Simulation summary

- amorphous In-Ga-Zn-O (In:Ga:Zn = 1:2:1), Ga atom (bonded to 5 O at 1.83 to 2.25 Å), no defects, quench #3: r2SCAN (remark: such values missed their lab check; a learned potential made the glass) C_Q(⁷¹Ga) -25.6 MHz, η (EFG) 0.83
- gas-phase dissociation InMe2(CF3)⁺ → InMe2 + CF3⁺: ωB97M-V//ωB97X-D3(BJ) (remark: not checked against measurements) dissociation energy at 0 K 3.28 eV
- zinc-blende InP, indium vacancy, spin magnetic moments of 1 and 2 μB in charge states 0 and -1, respectively, metastable in charge state 0: HSE06 (remark: the same atoms are lower as another defect; may be a broken-symmetry spin state; the spin is unsure; from an extrapolated curve; such barriers missed their lab check, and real ones can be far lower) classical thermal barrier for hole capture from the 1D configuration-coordinate model, starting charge state -1 0.01 eV, Marcus activation energy for hole capture by the defect in charge state -1 0.00 eV
- Ti(N(CH3)2)2 adsorbed on Si-terminated C49-TiSi2(021) (axes a < c < b): RPBE//rev-vdW-DF2 (remark: the same calculation in rev-vdW-DF2 missed its lab check) ΔE_f [Ti(s), CH4(g), NH3(g), H2(g) reference] 3.02 eV